DFT results

| Crystal | System | Method | Result |
|---|---|---|---|
| gaseous CH3CHF2 | name: 1,1-difluoroethane | ωB97M-V//ωB97X-D3(BJ) | F 2p share of the orbital emptied by vertical ionization 47 %; C 2p share of the orbital emptied by vertical ionization 32 %; H 1s share of the orbital emptied by vertical ionization 17 %; root-mean-square radius of the orbital emptied by vertical ionization 1.5 Å |
| gaseous CH2F2 | name: difluoromethane | ωB97M-V//ωB97X-D3(BJ) | F 2p share of the orbital emptied by vertical ionization 57 %; H 1s share of the orbital emptied by vertical ionization 25 %; C 2p share of the orbital emptied by vertical ionization 15 %; root-mean-square radius of the orbital emptied by vertical ionization 1.4 Å |
| gaseous AlH2(CF3) | name: dihydrido(trifluoromethyl)aluminium | ωB97M-V//ωB97X-D3(BJ) | F 2p share of the orbital emptied by vertical ionization 35 %; C 2p share of the orbital emptied by vertical ionization 19 %; H 1s share of the orbital emptied by vertical ionization 16 %; Al 3p share of the orbital emptied by vertical ionization 15 %; C 2s share of the orbital emptied by vertical ionization 10 %; share of the orbital emptied by vertical ionization that lies outside the free atoms' occupied shells 5 % |